Simulation summary

When Li12CuZn16Sb4S32 [P2] (spin-restricted) is calculated with r2SCAN, the atomization energy per atom is 3.25 eV per atom and the density of states at the Fermi level is 0.152 per eV per atom.